Simulation summary

the gas-phase ligand exchange Hf(CH3)2Cl2 + Al(CH3)3 → Hf(CH3)3Cl + Al(CH3)2Cl
functional: ωB97X-D3(BJ)
Hf–Cl bond distance (reacting bond, first reactant): 2.34 Å
Mayer bond order in reactant 1 of the Hf–Cl bond involved in the reaction: 1.10
Hf Hirshfeld charge (first reactant): 0.72 e
second reactant's reacting Al–C bond length: 1.96 Å
Al–C Mayer bond order in the second reactant (reacting bond): 1.05
Hirshfeld charge at the Al center of the second reactant: 0.59 e